GaP in F-43m, perfect 60° dislocation, Burgers vector 1/2⟨110⟩, line along ⟨110⟩, glide plane (111), core structure: glide set, with a 5/7 ring and a single period, dipole array with cores 19 Å apart by HSE06 on r2SCAN geometries (remark: this method missed its lab check) => highest filled level above the bulk valence band (over both cores, with a bulk gap of 2.23 eV) 0.28 eV, lowest empty level above the bulk valence band (over both cores, with a bulk gap of 2.23 eV) 1.51 eV